At the PBEsol level, the band of the antisymmetric N-H stretch of NH2 bonded to Si (one mode per cell) at the reacting site before the step N-H* + N-Hf(NH2)3* → (N)2Hf(NH2)2* + NH3 (earlier: HfCl4 binds at N-H and loses Cl as HCl, then NH3 replaces the grafted group's Cl with NH2, releasing HCl (three times)) on β-Si₃N₄(0001) with 6.0 NH₂/nm² and 6.0 NH/nm² (simulation cell of 1.5 nm²) (remark: not checked against measurements) shows a surface-normal component of the infrared intensity per cell of 1.2 km/mol. According to LAK on r2SCAN geometries, an O atom (neighbours Ga at 1.80 Å (which has 4 O), Zn at 1.96 Å (2 O), In at 2.07 Å (6 O); 2.76 Å from the defect) at an O vacancy with one H 2.4 Å away (charge -1; as H on metal; the missing O was bonded to 1 Ga and 2 Zn; the metals nearest to the vacant site are Zn at 1.5 Å, Ga at 1.6 Å, Zn at 1.6 Å, Zn at 3.5 Å and Ga at 3.6 Å) in low-density a-InGaZnO₄ (ρ = 5.24 g/cm³) (remark: such values missed their lab check; a learned potential made the glass; metals trap two of the electrons, and in HSE06 such forms are almost never as stable as charge +1) has a C_Q (e²qQ/h) of ¹⁷O of 4.56 MHz and a quadrupole asymmetry parameter η of 0.65. At the PBEsol level, migration of H atoms along the symmetric Σ7 [-111] tilt grain boundary on the (321) plane in fcc Ir (remark: the same calculation in r2SCAN missed its lab check) shows a segregation energy referenced to the solute's lowest-energy site in bulk Ir (negative values favor segregation) of -0.71 eV. According to PBEsol on r2SCAN geometries, Os migration by the vacancy mechanism in Al (space group Fm-3m) (on Al's site, paired with a vacancy of Al) (remark: the same calculation in r2SCAN missed its lab check on differences between solutes) has an Ea for diffusion, equilibrium cv of 2.85 eV and a Q at fixed vacancy concentration of 2.16 eV. According to HSE06, a lithium-for-gallium substitution next to an interstitial hydrogen atom in monoclinic gallium oxide (charge +1, spin 1, on the Ga site with 4 O at a mean 1.84 Å, about Cs symmetry, nucleus: O with 3 Ga at 1.85 to 2.01 Å, 2.44 Å from the atom with the most spin, mean of 2 alike) has an oxygen-17 hyperfine interaction tensor eigenvalue closest to zero of -6.48 MHz, a ¹⁷O HFC principal value Aii (second largest in magnitude) of -6.60 MHz, a ¹⁷O principal hyperfine coupling constant (largest in magnitude) of -48.6 MHz and a core spin-polarisation contribution to A_iso(¹⁷O) of 11.9 MHz. At the r2SCAN ΔSCF on r2SCAN+rVV10 geometries level, a surface Hf atom (bonded to 3 O and 4 F, and to F of the adsorbate; 2.1 Å below the adsorbate-free surface's top heavy atom) beside intact adsorbed ClF3 on fluorinated monoclinic HfO2(-111), with 18.3 F per nm² (coverage 0.76 per nm²) (remark: its lab check passed, but had no case like this; the surface is metastable, as it has a lower form; partly dissociated, with a bond stretched by over 18%; a bond of the surface opens; less sure for a transition metal in a compound) shows an EB(Hf 4f7/2) − EB(substrate Hf 4f7/2) of 1.01 eV, a Hf 4f7/2 CLS in the initial-state approximation, relative to the substrate peak of 0.73 eV and a final-state contribution to the Hf 4f7/2 core-level shift relative to the substrate peak of 0.28 eV. At the DD-PBE0 level, an O vacancy occupied by one H in amorphous indium–gallium–tin–zinc oxide with In:Ga:Sn:Zn = 2:1:1:2 (per-site values, averaged) (remark: a learned potential made the glass; not checked against measurements; some of its traps are shallow in r2SCAN, and may ionise in a larger cell; at some sites another trap is over 1 eV lower) shows a (1+/1-) thermodynamic transition level below the conduction band edge of -0.48 eV and a (+1/-1) charge transition level below the conduction band minimum, after any downhill hop in each charge state of -0.53 eV. At the ωB97M-V//ωB97X-D3(BJ) level, the gas-phase dissociative electron attachment e⁻ + S(NHMe)(NEtMe) → S(NEtMe) + NHMe⁻ (remark: not checked against measurements) shows a thermochemical onset at 0 K of 1.87 eV. At the B3LYP-D4/C-PCM level, the aqueous cleavage of the Si-N bond of Si(OSi(OH)3)(OH)2-NHSiH3 (a cluster model of nitride with silica on it) by H2F3⁻ (1 M etchant, 3 more waters treated explicitly, associative channel) (remark: this method missed its lab check; ωB97M-V's Si-N barriers are far below those from measured etch rates) shows a free energy difference at 25 °C between the two points that fix the ωB97M-V barrier (upper minus lower) of 31.5 kJ mol⁻¹. At the LDA level, Al,P-codoped polar orthorhombic HfO₂ (Pca2₁) with 3.12% Al and 3.12% P on the cation sites (cell and ions relaxed to zero stress, single Hf₃₀AlPO₆₄ SQS cell, single-domain state, 1 along the long axis, 3 along P measured from the fluorite phase) (remark: not checked against measurements; a more distorted form of the stress-free polar phase is lower) shows an elastic stiffness constant C11 of 368 GPa, an elastic stiffness constant C22 of 374 GPa, an elastic stiffness constant C33 of 381 GPa, an elastic stiffness constant C23 of 135 GPa, an elastic stiffness constant C13 of 122 GPa and an elastic stiffness constant C12 of 144 GPa. At the HSE06 on r2SCAN geometries level, an O atom (bonded to 3 Ga at 1.81 to 1.89 Å) in amorphous InGaO_x (In/Ga = 1/5) (quenched sample no. 3, free of defects) (remark: such values missed their lab check; a learned potential made the glass) shows a C_Q (e²qQ/h) of ¹⁷O of 5.97 MHz. According to harmonic transition-state theory on rev-vdW-DF2, the reaction CHCNH* → CHCN* + H* on Al/Cu-terminated η2-CuAl(001) (axes b < c < a) (remark: this method missed its lab check on barriers) has a lg(k_fwd/s⁻¹) at 200 °C of 6.4, a lg(k_fwd/s⁻¹) at 300 °C of 7.5, a lg(k_fwd/s⁻¹) at 400 °C of 8.3 and a base-10 logarithm of the per-site reverse rate constant in s⁻¹ at 300 °C and unit coverages of 3.3.